Calculated properties

Formula & Space group & System & Functional & Remark & Result \\
\hline
one Cu atom on a free-standing graphene membrane with an O-substituted one-ring nanopore (6 C atoms missing, 6 rim atoms replaced by O) & - & - & r²SCAN+rVV10 & this method missed its lab check & binding energy at the most stable site, relative to the free atom (positive = bound) 0.66 eV; E_TS − E_free atom for penetration through the sheet -0.23 eV; E_f at the lowest-energy site (μ_Cu = bulk Cu) 3.47 eV; transition-state energy of through-layer migration, bulk copper as reference 3.90 eV; energy at the global minimum site vs. adatom on the pristine sheet -0.04 eV; transition-state energy for passing through the sheet, relative to an adatom on the pristine sheet 0.39 eV \\
Si & Fd-3m & lattice Si atom given an initial recoil energy, bonded to 4 Si, 144-atom cell at 0 K & r²SCAN molecular dynamics & not checked against measurements; may be too low, as the damage wasn't relaxed; well under a published calculation's & mean threshold displacement energy (for any lasting damage, over 24 random directions) 17.9 eV; mean threshold displacement energy (for a Frenkel pair, not necessarily of the struck atom, over 24 random directions) 18.4 eV \\
amorphous InGaZnO4 of low density (4.75 g/cm³) & - & O atom (bonded to 2 In and 1 Ga at 1.82 to 2.11 Å) (the higher in coupling of 2 such), defect-free, quenched sample 5 & DFT (r2SCAN) & such values missed their lab check; a learned potential made the glass & NQCC C_Q for ¹⁷O 5.26 MHz; asymmetry η_Q of the quadrupole coupling tensor 0.53 \\
non-crystalline In–Ga–Zn oxide with [In]:[Ga]:[Zn] = 4:1:1 & - & O atom (neighbours In at 2.06 Å (which has 5 O), In at 2.09 Å (5 O), In at 2.11 Å (5 O)), defect-free, quenched sample 1 & LAK ΔSCF on r²SCAN geometries & not checked against measurements; a learned potential made the glass & O 1s binding energy relative to the average for oxygen in the defect-free film -0.47 eV \\
single Ag atom adsorbed on the Cu(100) surface at a biaxial tensile strain of 1.5% & - & - & transition-state theory on RPBE with r²SCAN+rVV10's prefactor & not checked against measurements; the prefactor is assumed, and may be tenfold off & per-path rate constant for adatom exchange with a surface atom at 25 °C 0.039 s⁻¹; per-path rate constant for adatom exchange with a surface atom at 100 °C 23 s⁻¹; per-path rate constant for adatom exchange with a surface atom at 250 °C 33000 s⁻¹; per-path rate constant for adatom exchange with a surface atom at 400 °C 1.9e+06 s⁻¹ \\
(-111)-oriented monoclinic ZrO2 after surface hydroxylation (4.5 × 10¹⁴ OH/cm² in bridging sites) & - & Zr atom (in C9H24N3Zr; bonded to 3 N, and to 2 O of the surface) of the adsorbed product of the step O-H* + Zr(NEtMe)4 → O-Zr(NEtMe)3* + HNEtMe, coverage 0.75 per nm² & r²SCAN ΔSCF on r²SCAN+rVV10 geometries & its lab check passed, but had no case like this; the product may have lower forms; less sure for a transition metal in a compound & Zr 3d5/2 binding energy shift relative to the substrate peak -0.83 eV; Zr 3d5/2 initial-state shift vs. the substrate line -0.79 eV; final-state (screening) contribution to the Zr 3d5/2 binding energy shift from the substrate line -0.04 eV \\
ZrO2 + 12.5 at.% Sb (cation basis), orthorhombic Pbca, antipolar, with 3.12% of O sites empty to balance the dopant charge & - & stress-free, one quasi-random Zr28Sb4O62 cell & HSE06 on r²SCAN+rVV10 geometries & not checked against measurements & ΔE_HOMO relative to the polar Pca2_1 phase, aligned at the anions 0.16 eV; ΔE_C relative to the polar Pca21 phase (aligned at the anions) -0.07 eV \\
amorphous SiO2 with 4.1×10¹⁴ OH/cm² & - & reaction O-H* + Ru(acac)2(CO)2 → O-Ru(acac)(CO)2* + Hacac (Ru(acac)2(CO)2 = bis(acetylacetonato)dicarbonylruthenium) at a full inhibitor layer of bis(dimethylamino)dimethylsilane (bound by SiMe2(NMe2)2 + H* → SiC4H12N* + C2H7N; 2.1 per nm²), 1.45 nm² cell & rev-vdW-DF2//r²SCAN+rVV10 & not checked against measurements; one patch of a glass that a learned potential made; the slab has a lower form & ΔE_r for forming the adsorbed products from the non-interacting reactants 0.72 eV; overall reaction energy, separated reactants to separated products 1.69 eV \\
Pca21-phase Hf0.5Zr0.5O2 with silicon on 6.25% of its cation sites and charge-uncompensated vacancies on 3.12% of its O sites & - & stress-free, one quasi-random Hf15Zr15Si2O62 cell & r²SCAN+rVV10 & the polar phase is strongly distorted & average dynamical charge of Si, Born (transverse) 3.16 e; average dynamical charge of Hf, Born (transverse) 5.31 e; average dynamical charge of Zr, Born (transverse) 5.21 e; average dynamical charge of O, Born (transverse) -2.65 e \\
gas-phase reaction MoO2Br2 + SiCl(OSiH3)3 → MoO2BrCl + SiBr(OSiH3)3 & - & second reactant: a molecular model of a chloride; surface modeled: silica & r²SCAN-D4//ωB97X-D3(BJ) & not checked against measurements & ΔH of reaction at 298 K 11.6 kJ/mol \\
surface reaction Ni(CH2CHCH2)2* → Ni(CH2CHCH2)(CH2CCH2)* + H* on the Ni-terminated δ-Ni2Si(100) surface (axes b < a < c) & - & - & harmonic transition-state theory on rev-vdW-DF2 & this method missed its lab check on barriers & log10(k_1/s⁻¹), forward step, T = 200 °C 5.7; log10(k_1/s⁻¹), forward step, T = 300 °C 7.0; log10(k_1/s⁻¹), forward step, T = 400 °C 7.9; log10 of the reverse rate constant in s⁻¹ at 300 °C, per site at unit coverages 7.2; log10 of the reaction probability per incident gas molecule at 300 °C 0.0 \\
t-ZrO2 (space group P42/nmc) with 12.5% Ta on the cation sublattice and 3.12% compensating cation vacancies per cation site & - & stress-free, one quasi-random Zr27Ta4O64 cell & DFT (r2SCAN) & not checked against measurements & smallest pseudocubic lattice constant 5.082 angstrom; second-longest pseudocubic lattice parameter 5.090 angstrom; longest pseudocubic lattice parameter 5.230 angstrom \\
HI adsorbed on clean Ge(100)-(2×2), primitive cell, buckled dimers & - & coverage 0.78 per nm², reacted: split into I (on Ge) and H (on Ge), 1 I-H bond opened & r²SCAN+rVV10 & - & minimum I-Ge distance between adsorbate I and surface Ge 2.56 angstrom; minimum H-Ge distance between adsorbate H and surface Ge 1.54 angstrom \\
gaseous Rh(O2CH) & - & name: (formato)rhodium & ωB97M-V//ωB97X-D3(BJ) & - & 2S+1 (ground state) 3 \\
Ru(0001) surface with a 1/4 ML p(2×2) oxygen adlayer in hcp hollow sites & - & N atom (bonded to 3 F, and to Ru of the surface) of intact adsorbed NF3, coverage 0.99 per nm² & PBEsol ΔSCF on r²SCAN+rVV10 geometries & not checked against measurements; at best metastable, as a reacted form is lower & XPS chemical shift of N 1s vs. N bonded to 3 F in NF3(g) (adsorbate-free surface work function added) -3.82 eV \\
the aqueous cleavage of the Si-N bond of Si(NHSiH3)2(OH)-NHSiH3 (a cluster model of silicon nitride) by HF with HCl & - & 3 further explicit waters, etchant at 1 mol/L, its parts already together, associative path & B3LYP-D4/C-PCM & this method missed its lab check; ωB97M-V's Si-N barriers are far below those from measured etch rates & Gibbs free energy increase at 25 °C between the two points that define the ωB97M-V barrier 43.1 kJ/mol \\
gaseous SiCpF3 & - & name: (cyclopentadienyl)trifluorosilane & r²SCAN-D4//ωB97X-D3(BJ) & not checked against measurements & vertical ionization potential 8.85 eV; adiabatic ionization potential 8.47 eV \\
the first intermediate in the aqueous cleavage of the Si-As bond of Si(OH)3-AsH2 (a cluster model of arsenic-doped silicon) by OH⁻ & - & 3 further explicit waters, etchant at 1 mol/L, associative path; at this point: adduct & ωB97M-V/SMD//B3LYP-D4 & - & WBI(Si–As_leaving) 0.62; IAO partial charge of the central Si 1.68 e; IAO atomic charge on the departing As atom -0.37 e \\
Cl in place of one Zr atom 4.6 Å below the Si-terminated ZrSi2(021) surface & - & axes c < a < b, Cl relaxes off the site & rev-vdW-DF2 & this method missed its lab check on pure metals & substitution energy of Cl for Zr (Cl referenced to gas-phase HCl minus ½ H2, Zr to solid Zr) 5.21 eV \\
the aqueous reaction H3PO4 + Si(OH)3(OAl(OH)2(H2O)) → P(O)(OH)2(OAl(OH)2(H2O)) + Si(OH)4 & - & undissociated molecules at 1 mol/L in pure water, no explicit solvent & PBE0-D3(BJ)/SMD//B3LYP-D4 & checked against only a few measurements & ΔG of reaction (25 °C) -22.6 kJ/mol \\
Ta2O5 (amorphous) & - & reaction Ta-O + NH3 → Ta-NH2 + H-O of one molecule with one Ta-O bond, at one 2.04 Å bond picked for a low transition state, with the attacked Ta bonded to 6 O, and the leaving O to 2 Ta at an angle of 159° to the bond, before the molecule comes & r²SCAN+rVV10 & a learned potential made the glass & Bader atomic charge Q of the attacked tantalum centre 2.99 e; leaving O Bader charge -1.15 e \\
non-crystalline In–Ga–Zn oxide with [In]:[Ga]:[Zn] = 2:1:3 & - & Zn atom (bonded to 4 O at 1.88 to 2.07 Å), defect-free, quenched sample 1 & DFT (r2SCAN) & such values missed their lab check; a learned potential made the glass & ⁶⁷Zn quadrupole coupling constant (C_Q) -23.5 MHz; asymmetry η_Q of the quadrupole coupling tensor 0.25 \\
ZrSiO4 (amorphous) & - & reaction Si-O + H2O → Si-OH + H-O of one molecule with one Si-O bond, at one 1.64 Å bond picked for a low transition state, with the attacked Si bonded to 4 O, and the leaving O to 1 Si and 2 Zr at angles of 100° and 137° to the bond & transition-state theory on r²SCAN+rVV10 & not checked against measurements; a learned potential made the glass; other bonds change too; may be several orders of magnitude too high; the search is unsure in glasses with a metal; the highest of 2 saddles; the attacked bond doesn't fully break; no tunnelling or back reaction & log₁₀ k_eff (effective rate per bond in s⁻¹, equilibrium with 1 bar gas, 25 °C) -5.7 \\
rutile SnO2 & P42/mnm & B on Sn's site, charge -1, B relaxed off the site, like an interstitial beside a vacancy, no free-carrier scattering, 1e20 defects/cm³, averaged over directions & HSE06 (partly with r²SCAN force constants) + T-matrix and Boltzmann transport & the same calculation in r2SCAN missed its lab check on dopants that give free carriers; the defect's scattering is probably a little low & relative decrease in lattice thermal conductivity κ_L at room temperature 42 %; additional thermal resistivity at room temperature 15 m K/kW \\